## rhombohedral La₆MoO₁₂ in R3̄, #148
r2SCAN meta-GGA results
formation energy from the elements: -3.5 eV/atom

## orthorhombic W₂Sb₂O₉ in Pbcn, #60
r²SCANh results
formation energy from the elements: -1.9 eV/atom

## Ti2Si2O7 in C2/m
r2SCAN meta-GGA results
formation energy from the elements: -3.1 eV/atom

## tetragonal Y₂RuGa₄Si₂ in I4/mmm, #139
r2SCAN meta-GGA results
formation energy from the elements: -0.6 eV/atom

## monoclinic Mn₂O(BO₃) in P2₁/c, #14
r²SCAN+U results
formation energy from the elements: -2.3 eV/atom

## tetragonal AgAlGeSe₄ in I4̄, #82
r²SCANh results
formation energy from the elements: -0.6 eV/atom

## rhombohedral ZnInAsSe in R3m, #160
HSE06+D3 results
formation energy from the elements: -0.5 eV/atom

## tetragonal ThAl₄C₄ in I4/m, #87
r2SCAN meta-GGA results
formation energy from the elements: -0.3 eV/atom